Calculated properties

a freestanding (001)-oriented brookite (Pbca) TiO2 film 6 cation layers thick (indexed on a 9.2 × 5.4 × 5.1 Å cell, with 1 H2O taken up on each face per 50 Å² cell) was studied in one-shot HSE06 on r²SCAN+rVV10 orbitals and geometries (remark: this method missed its lab check; sensitive to the arrangement of H; the k-mesh can miss a band edge), where its depth of the bulk valence band maximum below the average of the two surface vacuum levels equals 8.26 eV.
Within PBEsol (partly with r²SCAN force constants) + T-matrix and Boltzmann transport, a vacancy on the As sublattice of zincblende indium monoarsenide (charge +1, no free-carrier scattering) (remark: the same calculation in r2SCAN missed its lab check on dopants that give free carriers; the defect's scattering is probably a little low; the host's gap nearly or wholly closes in this functional; a lower structure may have been missed; this charge state may not be the stable one) is found to have a κ_lat(300 K) at a defect concentration of 1×10¹⁷ cm⁻³ of 20.6 W/m·K, a κ_L at 300 K with 1 × 10¹⁸ defects/cm³ of 19.2 W/m·K, a κ_ph (T = 300 K, n_def = 1 × 10¹⁹ cm⁻³) of 14.1 W/m·K, a lattice thermal conductivity (LTC) with 1 × 10^20 defects/cm^3 at T = 300 K of 6.91 W/m·K and a lattice thermal conductivity at 300 K for a defect concentration of 1 × 10²¹ cm⁻³ of 2.68 W/m·K.
Within transition-state theory on optB88-vdW//r²SCAN+rVV10, trichloro(cyclopentadienyl)hafnium adsorbed on methylated amorphous SiO2 with 2.8 × 10¹⁴ Si-CH3/cm² and 1.4 × 10¹⁴ OH/cm² (SiOCH model) (1.45 nm² cell, gas at 10 Pa) (remark: not checked against measurements; one patch of a glass that a learned potential made; the slab may have a lower form) is found to have a log10 of the equilibrium site occupancy (fraction of sites) by the intact molecule at 250 °C, neglecting reactions of -7.2.
Within PBEsol, the band of the antisymmetric N-H stretch of hydrogen-bonded NH2 bonded to Si (the higher in wavenumber of 2 such; one mode per cell) at the reacting site after the step N-MoF5* + N2H4 → N-MoF4(NHNH2)* + HF (earlier: MoF6 binds at N-H and loses F as HF; one surface proton had also moved) on β-Si3N4(0001) functionalized with NH2 at 6.0/nm² and NH at 6.0/nm² (1.5 nm² cell) (remark: not checked against measurements; the product may have lower forms; rough, from few k-points) is found to have a sum of the two in-plane components of the infrared intensity per cell of 140 km/mol.